Simulation summary

1. hexagonal LaMn3As3 (lanthanum manganese arsenide) (space group P63/mmc): PBE volume per atom 22.1 Å³/atom